First-principles data

When body-centered cubic Pb (+0.5% uniaxial strain along [001]) is calculated with DFT-LDA, the electronic density of states near the Fermi level (within about 0.2 eV) is 0.558 states/eV per atom, the mean Fermi velocity ⟨v_F⟩ is 13.78 10⁵ m/s, the strain energy is -0.117 meV atom⁻¹ and the σ (uniaxial, tension positive) is -0.192 GPa.
We ran GGA-PBEsol on FeYC2 [Cc] and found that its electronic density of states near the Fermi level (within about 0.2 eV) is 0.553 states/eV per atom.